DFT results

[r²SCAN] low quartz (SiO2), S–H defect pair (S_{O}–H_{i}), net magnetization 1 μB (q = 0), 0 μB (q = -1), metastable geometry for q = -1 (remark: one charge is never the lowest (negative U); one vibration describes it poorly; such values missed their lab check): Huang Rhys factor (charge 0, from the geometry of charge -1) = 57, effective phonon energy (charge 0, along the 0/-1 configuration coordinate) = 34 meV, Huang Rhys factor (charge -1, from the geometry of charge 0) = 36, effective phonon energy (charge -1, along the 0/-1 configuration coordinate) = 71 meV, emission width at 0 K (hole capture at charge -1) = 0.64 eV